| Crystal | Case | Functional | Remark | Log10 of the net rate per site in s⁻¹, ignoring competing reactions (150 °C) | Log10 of the net rate per site in s⁻¹, ignoring competing reactions (250 °C) | Log10 of the net rate per site in s⁻¹, ignoring competing reactions (350 °C) |
|---|---|---|---|---|---|---|
| Ru (0001), bare | reaction Ta(NMe2)5 → C10H29N5Ta* + H* (by C-H scission; Ta(NMe2)5 = pentakis(dimethylamido)tantalum) at a full inhibitor layer of aniline (bound by aniline → C6H6N* + ½ H2; 1.9 per nm²), A = 1.57 nm², P = 10 Pa | transition-state theory on rev-vdW-DF2//r²SCAN+rVV10 | not checked against measurements; a product has no bond to the surface, and might desorb; assumes that the H is carried off; with estimated vibrations | -2.8 | -3.5 | -3.9 |